DFT results

compound	case	functional	shortest bond from adsorbate H to surface Co [Å]
atomic H adsorbed on bare CoSi2(111), ending in a Si-Co-Si trilayer	surface coverage 0.91 /nm²	vdW-DF2	1.66